formula	symmetry	case	theory	remark	migration barrier for 3D diffusion without ZPE correction [eV]	energy barrier to diffusion in 3D with zero-point vibrational energy from r2SCAN [eV]
Ni3Al	Pm-3m	N migration by the interstitial mechanism	RPBE on rescaled r²SCAN geometries	not checked against measurements; run without spin, though r2SCAN would give the crystal moments	2.08	2.05
Pd	Fm-3m	Br migration by the interstitial mechanism	RPBE on rescaled r²SCAN geometries	not checked against measurements; run without spin, though r2SCAN would give the crystal moments; the small cell strains the interstitial, raising its energy; the small cell strains the saddle, raising its energy; the barrier differs much at the rougher settings that chose the path	0.38	0.37